1. Nb2PtNi [I4/mmm]: HSE06 energy of formation -0.43 eV per atom
2. Al3NPAs [P3m1], +1% biaxial strain in the (11-20) plane: PET-OMAD-S (machine-learned potential) volume 17.7 Å³ per atom